Computed values

compound  symmetry  system  method  result
Sn2Pt2S7Te  Cm  under +3.6% shear between [001] and [010]  HSE  mean distance to the nearest neighbour 2.432 Å; shortest distance from Pt to its first shell of neighbours 2.362 Å; longest distance from Pt to its first shell of neighbours 2.639 Å
D022 VAl3  I4/mmm  under +4.5% shear between [100] and [001]  r²SCAN  mean distance to the nearest neighbour 2.640 Å; shortest distance from V to its first shell of neighbours 2.648 Å; longest distance from V to its first shell of neighbours 2.854 Å
In3GaAs4  R3m  using the In3GaP4 cell parameters  r²SCAN  mean distance to the nearest neighbour 2.485 Å; mean distance from the As site to its 4 nearest neighbours 2.513 Å
Li3As  Pm-3n  using the Li3P cell parameters  GGA-PBEsol  mean distance to the nearest neighbour 2.429 Å; mean distance from the As site to its 12 nearest neighbours 2.637 Å
t-ZrO2  -  under +4.5% shear between [100] and [001]  r²SCAN  mean distance to the nearest neighbour 2.071 Å; shortest distance from O to its first shell of neighbours 2.068 Å; longest distance from O to its first shell of neighbours 2.081 Å
LiZrPtGa  F-43m  +4.5% biaxial strain in (001), no Poisson relaxation  r²SCAN  mean distance to the nearest neighbour 2.814 Å; shortest distance from Zr to its first shell of neighbours 2.814 Å; longest distance from Zr to its first shell of neighbours 2.814 Å
NbAsS  Immm  under uniaxial strain of +3% in the [001] direction, other dimensions fixed  GGA-PBEsol  mean distance to the nearest neighbour 2.523 Å; shortest distance from S to its first shell of neighbours 2.569 Å; longest distance from S to its first shell of neighbours 2.663 Å
Sr2IrGe  R3m  using the Sr2NiGe cell parameters  r²SCAN  mean distance to the nearest neighbour 2.833 Å; mean distance from the Ir site to its 3 nearest neighbours 2.438 Å
FrLuSe2  R-3m  +1.6% biaxial strain in (10-10), no Poisson relaxation  r²SCAN  mean distance to the nearest neighbour 3.062 Å; shortest distance from Lu to its first shell of neighbours 2.853 Å; longest distance from Lu to its first shell of neighbours 2.873 Å
Pt3Al  Pm-3m  -3.6% biaxial strain in (001), no Poisson relaxation  r²SCAN  mean distance to the nearest neighbour 2.651 Å; shortest distance from Pt to its first shell of neighbours 2.651 Å; longest distance from Pt to its first shell of neighbours 2.701 Å
PbRuF6  R-3  on the lattice of PbMnF6  GGA-PBEsol  mean distance to the nearest neighbour 1.984 Å; mean distance from the Ru site to its 6 nearest neighbours 1.918 Å
Al2BP2As  P3m1  +1% biaxial strain in (0001), no Poisson relaxation  r²SCAN  mean distance to the nearest neighbour 2.200 Å; shortest distance from B to its first shell of neighbours 1.973 Å; longest distance from B to its first shell of neighbours 1.973 Å
GaB2As3  Imm2  on the lattice of GaB2P3  GGA-PBEsol  mean distance to the nearest neighbour 2.034 Å; mean distance from the As site to its first shell of neighbours 1.999 Å
Ti2Al  P63/mmc  using the Ti2Sn cell parameters  r²SCAN  mean distance to the nearest neighbour 2.759 Å; mean distance from the Al site to its 11 nearest neighbours 2.933 Å
Sr2AlNbO6  Fm-3m  +3% biaxial strain in (111), no Poisson relaxation  HSE  mean distance to the nearest neighbour 2.129 Å; shortest distance from Nb to its first shell of neighbours 1.998 Å; longest distance from Nb to its first shell of neighbours 1.998 Å
In2PAs  P3m1  +2.4% biaxial strain in (0001), no Poisson relaxation  r²SCAN  mean distance to the nearest neighbour 2.623 Å; shortest distance from P to its first shell of neighbours 2.590 Å; longest distance from P to its first shell of neighbours 2.631 Å
famatinite Cu3SbS4  -  under uniaxial strain of +2% in the [100] direction, other dimensions fixed  r²SCAN  mean distance to the nearest neighbour 2.322 Å; shortest distance from Cu to its first shell of neighbours 2.302 Å; longest distance from Cu to its first shell of neighbours 2.314 Å
LiCuSc2Se4  I-42m  under +3.6% shear between [100] and [001]  r²SCAN  mean distance to the nearest neighbour 2.491 Å; shortest distance from Cu to its first shell of neighbours 2.443 Å; longest distance from Cu to its first shell of neighbours 2.453 Å
wurtzite AlP  -  +1.6% biaxial strain in (0001), no Poisson relaxation  r²SCAN  mean distance to the nearest neighbour 2.392 Å; shortest distance from P to its first shell of neighbours 2.392 Å; longest distance from P to its first shell of neighbours 2.396 Å
BeZn4SeTe4  Imm2  +1.5% biaxial strain in (001), no Poisson relaxation  r²SCAN  mean distance to the nearest neighbour 2.535 Å; shortest distance from Te to its first shell of neighbours 2.472 Å; longest distance from Te to its first shell of neighbours 2.676 Å
Sr2BeN2  I4/mmm  using the Ca2BeN2 cell parameters  r²SCAN  mean distance to the nearest neighbour 1.905 Å; mean distance from the Sr site to its 5 nearest neighbours 2.526 Å
Ca3PdAs4  Immm  using the Sr3PdAs4 cell parameters  r²SCAN  mean distance to the nearest neighbour 2.764 Å; mean distance from the Ca site to its first shell of neighbours 3.203 Å
Cs3AgMoWO8  P3m1  using the Cs3NaMoWO8 cell parameters  HSE  mean distance to the nearest neighbour 2.094 Å; mean distance from the Ag site to its 6 nearest neighbours 2.607 Å
SnGe3C2  P3m1  +1.6% biaxial strain in (0001), no Poisson relaxation  r²SCAN  mean distance to the nearest neighbour 2.066 Å; shortest distance from Sn to its first shell of neighbours 2.243 Å; longest distance from Sn to its first shell of neighbours 2.243 Å
CaTiPt2Sn  I-4m2  on the lattice of CaTiPt2Al  r²SCAN  mean distance to the nearest neighbour 2.671 Å; mean distance from the Sn site to its 4 nearest neighbours 2.605 Å
Sr2Pd2Ag  Immm  under +2.25% shear between [010] and [100]  r²SCAN  mean distance to the nearest neighbour 2.903 Å; shortest distance from Ag to its first shell of neighbours 2.765 Å; longest distance from Ag to its first shell of neighbours 2.798 Å
Zr2Pt2GeSn  R3m  using the Ti2Pt2GeSn cell parameters  r²SCAN  mean distance to the nearest neighbour 2.593 Å; mean distance from the Zr site to its first shell of neighbours 2.803 Å
BaS  R3m  using the SrS cell parameters  r²SCAN  mean distance to the nearest neighbour 3.026 Å; mean distance from the Ba site to its 6 nearest neighbours 3.033 Å
Sr4MgAg  P4/mmm  using the Ca4MgAg cell parameters  r²SCAN  mean distance to the nearest neighbour 3.310 Å; mean distance from the Sr site to its first shell of neighbours 3.609 Å
Hf2ZrTa3Ti6  Cmmm  using the Hf2ZrTa3Mn6 cell parameters  r²SCAN  mean distance to the nearest neighbour 2.645 Å; mean distance from the Ti site to its 14 nearest neighbours 2.864 Å
ZnP2  P63/mmc  using the HgP2 cell parameters  GGA-PBEsol  mean distance to the nearest neighbour 2.589 Å; mean distance from the Zn site to its 12 nearest neighbours 3.296 Å
VTa2N3  R32  using the VW2N3 cell parameters  r²SCAN  mean distance to the nearest neighbour 2.135 Å; mean distance from the Ta site to its 6 nearest neighbours 2.146 Å